According to DFT-PBEsol, ZnAl2GeO6 (space group R3) has a static dielectric constant of 12.9.
At the SevenNet-l3i5 (machine-learned potential) level, Rb₂RuBr₆ (space group Fm3̄m) shows an E_f of -1.08 eV atom⁻¹.
At the hybrid DFT (HSE06) level, VAl (space group P2₁/m) shows a density of states within about 0.2 eV of the Fermi energy of 0.374 states/eV per atom and a ⟨v_F⟩ of 4.223 10⁵ m/s.
According to DFT-PBEsol, SrAu₂Zn₂ (space group I4/mmm) (remark: without LO-TO splitting) has a highest Γ-point phonon frequency of 158 cm^-1.
At the DFT-PBEsol level, PdSnS₂ (space group R3̄m) shows a lowest zone-center optical phonon frequency (negative if imaginary) of 97.04 cm^-1.
According to DFT (r2SCAN), Zn2SSe (space group R3m) has a direction-averaged lattice contribution to the thermal conductivity at 300 K of 16.45 W/m-K, an in-plane (⊥ c) lattice thermal conductivity at 300 K of 16.73 W/m-K, a κ_ph ∥ c at 300 K of 15.89 W/m-K and an average κ_L at 300 K (isotopically pure) of 17.30 W/m-K.
According to hybrid DFT (HSE06), NbMoTe4 (space group P-6m2) (remark: doubtful: it includes the strain energy of another functional's geometry) has an E_f of -0.43 eV atom⁻¹.
According to DFT (r2SCAN), ScZnCoGa (space group F4̄3m) has a density of states within about 0.2 eV of the Fermi energy of 0.710 states/eV per atom, a ⟨v_F⟩ of 3.502 10⁵ m/s, a Drude plasma energy ħω_p averaged over directions of 4.218 eV and a direction-averaged ρλ of 10.83 10⁻¹⁶ Ω m².